## RuO<sub>4</sub>* → RuO<sub>3</sub>* + O* on Ru(0001) precovered with 11.8 H/nm², 1.02 nm² of surface per periodic cell
rev-vdW-DF2 results
remark: this method missed its lab check on clean surfaces' barriers; it may split as it lands
barrier height from the adsorbed reactant to the transition state: 0.23 eV

## the reaction Mo(CO)5* → Mo(CO)4* + CO* on Mo(321)
r2SCAN+rVV10//rev-vdW-DF2 results
remark: the same calculation in rev-vdW-DF2 missed its lab check; the barrier may be too low, as DFT didn't follow the whole path
barrier height from the adsorbed reactant to the transition state: 0.07 eV